Simulation summary

formula; symmetry; system; theory; remark; result
CoIr₄Ru₃; Amm2; -; MS-PBEl; doubtful: the cells may be in different spin or electronic states, so their differences needn't come from the stated change; density of states N(E) averaged over approximately E_F ± 0.2 eV 1.007 states/eV per atom
Co₃Cr; I4/mmm; (001) in-plane biaxial strain of +0.5%; PBEsol; doubtful; "density of states N(E) averaged over approximately E_F ± 0.2 eV 1.241 states/eV per atom; ⟨v_F⟩ 2.440 10⁵ m/s; spin polarisation near the Fermi level -23.40 %; largest atomic spin magnetic moment 0.984 μB; E(ε) − E(0) 0.575 meV/atom; mean in-plane stress (negative in compression) 1.871 GPa"
Ni₃Co₄Pt; Pmm2; (010) in-plane biaxial strain of -2%; PBEsol; -; "density of states N(E) averaged over approximately E_F ± 0.2 eV 1.065 states/eV per atom; spin polarisation near the Fermi level -67.40 %; largest atomic spin magnetic moment 1.764 μB; E(ε) − E(0) 9.290 meV/atom; mean in-plane stress (negative in compression) -7.237 GPa"
CuTa; P2₁/m; -; HSE06; -; "density of states N(E) averaged over approximately E_F ± 0.2 eV 0.532 states/eV per atom; ⟨v_F⟩ 4.346 10⁵ m/s"
ScCo5; P6/mmm; on the lattice of YCo5; PBEsol; -; "density of states N(E) averaged over approximately E_F ± 0.2 eV 1.578 states/eV per atom; spin polarisation near the Fermi level -77.60 %; largest atomic spin magnetic moment 1.526 μB"
NiVZr₂Ge₂; P4̄m2; -; LDA; -; "density of states N(E) averaged over approximately E_F ± 0.2 eV 0.946 states/eV per atom; spin polarisation near the Fermi level 5.40 %; Voigt–Reuss–Hill shear modulus 76.73 GPa; Young's modulus (Voigt–Reuss–Hill average) 199.5 GPa; elastic stiffness c11 238.4 GPa; elastic stiffness c12 153.6 GPa"
AgRu₅Nb₄; C2/m; -; BEEF-vdW; -; density of states N(E) averaged over approximately E_F ± 0.2 eV 0.643 states/eV per atom
Ga₃Co₂Ti₃; P6̄2m; -; TPSS; -; density of states N(E) averaged over approximately E_F ± 0.2 eV 0.530 states/eV per atom
AlLa₂Te; R3̄m; -; PBEsol+SOC; -; density of states N(E) averaged over approximately E_F ± 0.2 eV 0.642 states/eV per atom
Cu2Ge; Fm-3m; -; PBEsol; -; "density of states N(E) averaged over approximately E_F ± 0.2 eV 0.375 states/eV per atom; ⟨v_F⟩ 10.49 10⁵ m/s; Voigt–Reuss–Hill shear modulus 20.45 GPa; Young's modulus (Voigt–Reuss–Hill average) 57.93 GPa; elastic stiffness c11 131.7 GPa; elastic stiffness c12 107.7 GPa"
Sc2AlCo3; R-3m; -; HSE06; doubtful: it relaxed to a cell whose proportions differ from the given one's by over 8%; "density of states N(E) averaged over approximately E_F ± 0.2 eV 0.415 states/eV per atom; Voigt–Reuss–Hill shear modulus 45.79 GPa; Young's modulus (Voigt–Reuss–Hill average) 124.1 GPa; elastic stiffness c11 237.5 GPa; elastic stiffness c12 69.05 GPa; elastic stiffness c13 105.0 GPa"
SrTaNiAs2; I-4m2; -; rMS-RPBEl; -; density of states N(E) averaged over approximately E_F ± 0.2 eV 0.779 states/eV per atom
CoHf₅; Cmmm; with the lattice vectors of Nb₅Co; PBEsol; -; density of states N(E) averaged over approximately E_F ± 0.2 eV 0.906 states/eV per atom
InAuPd; I4mm; ε_[001] = -0.75%, uniaxial; WC; -; "density of states N(E) averaged over approximately E_F ± 0.2 eV 0.369 states/eV per atom; ⟨v_F⟩ 10.15 10⁵ m/s"
MnNb₂Zr; P4/mmm; ε_[110] = +1.5%, uniaxial; WC; -; "density of states N(E) averaged over approximately E_F ± 0.2 eV 0.979 states/eV per atom; ⟨v_F⟩ 3.471 10⁵ m/s"
NiPd₅Co₄; P2/m; -; BEEF-vdW; -; "density of states N(E) averaged over approximately E_F ± 0.2 eV 1.182 states/eV per atom; spin polarisation near the Fermi level -76.53 %; largest atomic spin magnetic moment 1.894 μB"
ZnNiCo₂Sc₄; R3̄m; ε_[11̄00] = +4.5%, uniaxial; HSE06; -; "density of states N(E) averaged over approximately E_F ± 0.2 eV 0.516 states/eV per atom; E(ε) − E(0) 13.50 meV/atom; σ (uniaxial, tension positive) 5.795 GPa"
Cu₂ErLaSi₂; P3̄m1; -; PBEsol; -; "density of states N(E) averaged over approximately E_F ± 0.2 eV 1.466 states/eV per atom; spin polarisation near the Fermi level -80.48 %; largest atomic spin magnetic moment 2.614 μB"
Zr₂HfO; C2; at 12 gigapascals; PBEsol; -; density of states N(E) averaged over approximately E_F ± 0.2 eV 0.591 states/eV per atom
Cd₂PbSe₂Te; P3m1; with the lattice vectors of PbSn₂Se₂Te; LDA; -; density of states N(E) averaged over approximately E_F ± 0.2 eV 0.080 states/eV per atom
rock-salt VC; Fm3̄m; -; HSE06; -; "density of states N(E) averaged over approximately E_F ± 0.2 eV 0.389 states/eV per atom; ⟨v_F⟩ 7.142 10⁵ m/s"
Ti3CrB4; R-3m; -; PBEsol; -; density of states N(E) averaged over approximately E_F ± 0.2 eV 0.405 states/eV per atom
TlY₃; Pm3̄m; (111) in-plane biaxial strain of +0.75%; PBEsol; -; "density of states N(E) averaged over approximately E_F ± 0.2 eV 1.434 states/eV per atom; ⟨v_F⟩ 2.367 10⁵ m/s; E(ε) − E(0) 1.071 meV/atom; mean in-plane stress (negative in compression) 0.759 GPa"
PaAsTe; P4/nmm; -; LDA; -; density of states N(E) averaged over approximately E_F ± 0.2 eV 1.400 states/eV per atom